Calculated properties

rev-vdW-DF2 gives CH3NCH2 adsorbed on Si-terminated Mo3Si(110) (remark: this method missed its lab check on binding energies) a Gibbs adsorption energy within the harmonic approximation at 200 °C and 10 Pa of -0.28 eV, a Gibbs adsorption energy within the harmonic approximation at 300 °C and 10 Pa of 0.00 eV and a Gibbs adsorption energy within the harmonic approximation at 400 °C and 10 Pa of 0.28 eV.